Simulation summary

amorphous Ga-Zn oxide (Ga:Zn = 5:1), Ga atom (neighbours O at 1.82, 1.90 and 1.93 Å; H at 1.54 Å; nearest metal Zn at 3.05 Å; 1.54 Å from the defect) at an O vacancy with one H 2.8 Å away (charge -1; as H on metal; the missing O was bonded to 3 Ga; the metals nearest to the vacant site are Ga at 1.5 Å, Ga at 1.6 Å, Ga at 2.3 Å, Ga at 2.9 Å and Ga at 3.1 Å) by HSE06 ΔSCF on r2SCAN geometries (remark: not checked against measurements; a learned potential made the glass; metals trap two of the electrons; without the cell's charged background, about 0.2 eV higher per unit of positive charge) -> core-level Ga 2p binding-energy shift (relative to its element's mean in the defect-free film) -0.75 eV
a-Ga-Zn-O (cation ratio Ga:Zn = 2:1), Ga atom (neighbours O at 1.88, 1.90, 1.97 and 2.01 Å; H at 1.65 Å; nearest metal Ga at 2.94 Å; 1.65 Å from the defect) at an O vacancy holding one H (charge +1; as H on metal; the missing O was bonded to 2 Ga and 1 Zn; nearest metals Zn at 1.7 Å, Ga at 1.8 Å, Ga at 3.1 Å, Ga at 3.3 Å and Ga at 3.3 Å) by HSE06 ΔSCF on r2SCAN geometries (remark: not checked against measurements; a learned potential made the glass; without the cell's charged background, about 0.2 eV higher per unit of positive charge) -> core-level Ga 2p binding-energy shift (relative to its element's mean in the defect-free film) 0.05 eV
GaN(1$\bar{1}$00)–SiO$_{2}$ interface structure, Ga atom (bonded to 3 N at 1.93 to 1.96 Å; 1.9 Å from the defect's centre; 4.4 Å into the GaN from the interface) (the higher in binding energy of 2 such) at an N vacancy (charge +1; 3.4 Å into the GaN from the interface) in a stack by PBEsol ΔSCF on HSE06 geometries (remark: atoms' shifts narrowly missed their lab check; one small model of the interface) -> core-level Ga 2p binding-energy shift (relative to the mean line inside the GaN without the defect) 0.50 eV, initial-state part of the Ga 2p shift (relative to the mean line inside the GaN without the defect) 0.89 eV, final-state (screening) part of the Ga 2p shift (relative to the mean line inside the GaN without the defect) -0.39 eV
a-In-Ga-O (cation ratio In:Ga = 1:2), metal with a share of the trapped electrons at interstitial H (charge -1; with two electrons trapped on metals) by LAK ΔSCF on r2SCAN geometries (remark: not checked against measurements; a learned potential made the glass; without the cell's charged background, about 0.2 eV higher per unit of positive charge; some sites aren't minima in HSE06; most sites include a lasting rearrangement of the glass; most sites are probably less stable than at charge +1) -> core-level Ga 2p binding-energy shift (relative to its element's mean in the defect-free film, mean over 19 sites where that is Ga) -0.49 eV, core-level Ga 2p binding-energy shift (relative to its element's mean in the defect-free film, lowest of 19 sites where that is Ga) -0.87 eV, core-level Ga 2p binding-energy shift (relative to its element's mean in the defect-free film, highest of 19 sites where that is Ga) -0.04 eV
amorphous Ga2O3, Ga atom (neighbours O at 1.84, 1.89, 1.94, 2.00 and 2.05 Å; nearest metal Ga at 3.04 Å; 2.52 Å from the defect) at interstitial H (charge +1; as a hydroxyl; nearest metals Ga at 2.4 Å, Ga at 2.5 Å, Ga at 3.0 Å, Ga at 3.1 Å and Ga at 3.2 Å) by HSE06 ΔSCF on r2SCAN geometries (remark: not checked against measurements; a learned potential made the glass; without the cell's charged background, about 0.2 eV higher per unit of positive charge) -> core-level Ga 2p binding-energy shift (relative to its element's mean in the defect-free film) 0.44 eV
a-In-Ga-O (cation ratio In:Ga = 1:5), Ga atom (neighbours O at 1.85, 1.85 and 1.87 Å; H at 1.54 Å; nearest metal Ga at 3.04 Å; 1.54 Å from the defect) at an O vacancy holding one H (charge -1; as H on metal; the missing O was bonded to 1 In and 2 Ga; nearest metals Ga at 1.6 Å, Ga at 2.0 Å, In at 2.2 Å, Ga at 3.3 Å and Ga at 3.3 Å) by HSE06 ΔSCF on r2SCAN geometries (remark: not checked against measurements; a learned potential made the glass; metals trap two of the electrons, and in HSE06 such forms are almost never as stable as charge +1; without the cell's charged background, about 0.2 eV higher per unit of positive charge) -> core-level Ga 2p binding-energy shift (relative to its element's mean in the defect-free film) -0.69 eV
low-density a-InGaZnO$_{4}$ model with ρ = 5.53 g·cm⁻³, Ga atom (neighbours O at 1.83, 1.90 and 1.95 Å; H at 1.54 Å; nearest metal Ga at 2.71 Å; 1.54 Å from the defect) at interstitial H (charge -1; as H on metal; nearest metals Ga at 1.5 Å, Ga at 2.7 Å, Ga at 2.8 Å, Ga at 3.2 Å and Zn at 3.3 Å) by LAK ΔSCF on r2SCAN geometries (remark: not checked against measurements; a learned potential made the glass; usually not the lowest form at this charge; includes a lasting rearrangement of the glass; without the cell's charged background, about 0.2 eV higher per unit of positive charge) -> core-level Ga 2p binding-energy shift (relative to its element's mean in the defect-free film) 0.14 eV